compound & space group & functional & result \\
\hline
Tb7RhI12 & R-3 & r2SCAN+rVV10 & effective mass of holes in the a–b plane 2.2 m_e; hole effective mass along c 1.8 m_e \\
monoclinic Pu(OH)$_2$Cl & P2$_1$/m, no. 11 & r2SCAN & hole effective mass along b 36 m_e \\
monoclinic CaLaFeTiO$_6$ & Pc, no. 7 & r2SCAN+U & hole effective mass along b 3.1 m_e; hole effective mass along the a axis 3.3 m_e; out-of-plane hole effective mass (⊥ ab) 6.8 m_e \\
CsHF & I4/mmm & r2SCAN+rVV10 & effective mass of holes in the a–b plane 1.6 m_e \\
orthorhombic ZnPt$_3$O$_6$ & Cmmm, no. 65 & r2SCAN & hole effective mass along c 0.27 m_e; hole effective mass along b 29 m_e; hole effective mass along the a axis 30 m_e \\
C18H14CuN8 & P-1 & r2SCAN+rVV10 & hole effective mass along b 6.0 m_e \\
rhombohedral Rb$_2$HgV$_2$O$_7$ & R$\bar{3}$m, no. 166 & r2SCAN & effective mass of holes in the a–b plane 3.7 m_e; hole effective mass along c 4.9 m_e \\
tetragonal NdZnSbO & P4/nmm, no. 129 & r2SCAN & effective mass of holes in the a–b plane 0.24 m_e; hole effective mass along c 2.0 m_e \\
monoclinic C$_{14}$H$_{11}$N$_3$O$_4$ & P2$_1$, no. 4 & r2SCAN+rVV10 & hole effective mass along the a axis 0.95 m_e \\
monoclinic Fe$_2$InI$_8$ & Cm, no. 8 & r2SCAN+U+rVV10 & hole effective mass along b 0.62 m_e; hole effective mass along the a axis 7.4 m_e \\
monoclinic Gd$_5$O$_4$(SeO$_3$)$_2$Br$_3$ & C2/m, no. 12 & r2SCAN & hole effective mass along b 4.5 m_e; effective hole mass along a direction 16° from the a axis 6.7 m_e; m* of holes at 16° from the normal to (001) 15 m_e \\
K3V(O2)4 & I-42m & r2SCAN & effective mass of holes in the a–b plane 4.0 m_e; hole effective mass along c 34 m_e \\
orthorhombic Cs$_2$LiInSb$_2$ & Ibam, no. 72 & r2SCAN+rVV10 & hole effective mass along the a axis 0.37 m_e; hole effective mass along c 0.55 m_e; hole effective mass along b 2.8 m_e \\
CdTcF6 & R-3 & r2SCAN & effective mass of holes in the a–b plane 11 m_e; hole effective mass along c 6.6 m_e \\
monoclinic Ti$_2$Pd$_2$SnGe & Pm, no. 6 & r2SCAN & hole effective mass along b 1.1 m_e; effective hole mass along a direction tilted 7° from the normal to the b–c plane 1.2 m_e; hole mass 7° off the c-axis 1.4 m_e \\
MnPtSbO6 & Pc & r2SCAN+U & m*$_h$ (21° off [10$\bar{1}$]) 2.3 m_e; m*$_h$ (23° off [101]) 3.3 m_e; hole effective mass along b 4.2 m_e \\